Simulation summary

formula & case & functional & remark & result \\
\hline
polar orthorhombic (Pca21) HfO2 with Se on 3.12% of the anion sites & stress-free, Hf32O62Se2 cell & r²SCAN+rVV10 & - & mean static permittivity (at fixed strain) 23.4; static permittivity along the long axis a (at fixed strain) 20.4; static permittivity along b (at fixed strain) 23.7; static permittivity along the polar axis c (at fixed strain) 26.3 \\
KTaO$_{3}$ in its perovskite form & (110) film at -2% biaxial strain, space group Cmmm, pseudocubic axes a ≤ b, single domain at 0 K and fixed strain & LDA & the same calculation in r2SCAN+rVV10 missed its lab check; a very soft mode makes the permittivity uncertain normal to the film; functionals disagree on whether it's polar; the soft mode is very sensitive to the pseudopotentials & mean static permittivity 481; static permittivity normal to the film 1110; static permittivity along a 700; static permittivity along b 700; static permittivity along c 48.1 \\
P21/c ZrO$_{2}$ co-doped with 6.25% Sc on the cation sublattice and 3.12% H on the anion sublattice & 0 GPa, Zr$_{30}$Sc$_{2}$O$_{62}$H$_{2}$ quasirandom supercell, single configuration & r²SCAN+rVV10 & - & mean static permittivity (at fixed strain) 19.1; lowest principal static permittivity (at fixed strain) 15.9; middle principal static permittivity (at fixed strain) 20.1; highest principal static permittivity (at fixed strain) 21.2 \\
Zn-W co-doped m-Hf$_{0.5}$Zr$_{0.5}$O$_{2}$ (P21/c), 3.12 cat% Zn and 3.12 cat% W & 0 GPa, Hf$_{15}$Zr$_{15}$ZnWO$_{64}$ quasirandom supercell, single configuration & r²SCAN & - & mean static permittivity (at fixed strain) 19.7; lowest principal static permittivity (at fixed strain) 16.3; middle principal static permittivity (at fixed strain) 20.6; highest principal static permittivity (at fixed strain) 22.3 \\
rutile cell of 16 TiO$_{2}$ formula units with substitution of 1 V for Ti and 1 N for O & lowest-energy configuration found, relaxed at zero stress, space group Cm, ideal rutile axes a ≤ b, single domain, clamped, 0 K & r²SCAN+rVV10 with PBEsol's Born charges and ε∞ & this method missed its lab check; the cell is polar, so this may be a frozen ferroelectric's response; undoped rutile TiO2 comes out much too soft & mean static permittivity 241; static permittivity along a 205; static permittivity along b 205; static permittivity along c 315 \\
HfO$_{2}$ in the tetragonal P42/nmc phase with 6.25% silicon and 6.25% titanium substitution on the cation sublattice & 0 GPa, Hf$_{28}$Si$_{2}$Ti$_{2}$O$_{64}$ quasirandom supercell, single configuration & HSE & the same calculation in r2SCAN+rVV10 missed its lab check; the tetragonal cell is distorted, and is tetragonal only on average; the cell is held, and may deform if free & mean static permittivity (at fixed strain) 38.5; lowest principal static permittivity (at fixed strain) 18.3; middle principal static permittivity (at fixed strain) 46.2; highest principal static permittivity (at fixed strain) 50.8 \\
polar orthorhombic (Pca21) Hf0.5Zr0.5O2 with Y on 6.25% of the cation sites and H on 3.12% of the anion sites & stress-free, one quasi-random Hf15Zr15Y2O62H2 cell & HSE & - & mean static permittivity (at fixed strain) 22.5; static permittivity along the long axis a (at fixed strain) 19.4; static permittivity along b (at fixed strain) 23.7; static permittivity along the polar axis c (at fixed strain) 24.3 \\
polar orthorhombic (Pca21) HfO2 with Ca on 3.12% of the cation sites, compensating vacancies on 1.56% of the O sites and uncompensated vacancies on 3.12% of the O sites & stress-free, one quasi-random Hf31CaO61 cell & LDA & not checked against measurements & mean static permittivity (at fixed strain) 21.4; mean optical permittivity 5.53; static permittivity along the long axis a (at fixed strain) 19.2; static permittivity along b (at fixed strain) 22.9; static permittivity along the polar axis c (at fixed strain) 22.2 \\
anatase TiO2 with 1 Pb for Ti and 2 interstitial H in 16 formula units & lowest arrangement found, stress-free, space group C2, the ideal anatase cell's axes a ≤ b, single domain at 0 K and fixed strain & LDA & the same calculation in r2SCAN+rVV10 missed its lab check & mean static permittivity 35.3; static permittivity along a 39.6; static permittivity along b 39.6; static permittivity along c 26.8 \\
8-formula-unit perovskite CaTiO$_{3}$ cell containing 1 Mg and 2 Nb in place of Ti atoms & most stable configuration found, fully relaxed, P1 symmetry, pseudocubic a ≤ b ≤ c, clamped single-domain values at 0 K & GGA-PBEsol & the same calculation in r2SCAN+rVV10 missed its lab check; the cell is polar, so this may be a frozen ferroelectric's response; r2SCAN+rVV10 overestimates undoped CaTiO3's permittivity & mean static permittivity 159; static permittivity along a 159; static permittivity along b 209; static permittivity along c 110 \\
N/F anion-site codoped P21/c monoclinic Hf$_{0.5}$Zr$_{0.5}$O$_{2}$ at 3.12% and 3.12% of anion sites respectively & 0 GPa, Hf$_{16}$Zr$_{16}$O$_{60}$N$_{2}$F$_{2}$ quasirandom supercell, single configuration & GGA-PBEsol & - & mean static permittivity (at fixed strain) 19.1; lowest principal static permittivity (at fixed strain) 16.1; middle principal static permittivity (at fixed strain) 20.0; highest principal static permittivity (at fixed strain) 21.2 \\
rutile-type TiO$_{2}$–ZrO$_{2}$ superlattice with (101) interfaces & 1 and 3 cation planes in turn, stress-free, space group Pc, the ideal rutile cell's axes, single domain at 0 K and fixed strain & LDA & the same calculation in r2SCAN+rVV10 missed its lab check; the cell is polar, so this may be a frozen ferroelectric's response; undoped rutile TiO2 comes out much too soft & mean static permittivity 41.5; static permittivity normal to the layers 41.4; static permittivity along a 38.4; static permittivity along b 46.1; static permittivity along c 40.1 \\